First-principles data

PBEsol+DMFT predicts that cubic LiCu3MnSe4 (P-43m) has a maximum long-time d-shell magnetic moment in the paramagnetic phase of 3.727 Bohr magnetons and a maximum short-time (τ = 0) d-shell moment of 3.886 Bohr magnetons. PBEsol+DMFT gives RuN2 (Pnnm) a maximum long-time d-shell magnetic moment in the paramagnetic phase of 0.140 Bohr magnetons, a maximum short-time (τ = 0) d-shell moment of 1.466 Bohr magnetons and a quasiparticle mass renormalisation of 1.195. PBEsol+DMFT gives tetragonal NbNiAl2 (I-4m2) a maximum long-time d-shell magnetic moment in the paramagnetic phase of 0.192 Bohr magnetons and a maximum short-time (τ = 0) d-shell moment of 1.759 Bohr magnetons. PBEsol+DMFT predicts that orthorhombic PtCo3Si2 (Pmc21) has a maximum long-time d-shell magnetic moment in the paramagnetic phase of 0.358 Bohr magnetons, a maximum short-time (τ = 0) d-shell moment of 1.419 Bohr magnetons and a quasiparticle mass renormalisation of 1.561.